Computed values

LaZrNO2 (Pmma, no. 51) / r2SCAN / electron band mass: 0.55 m0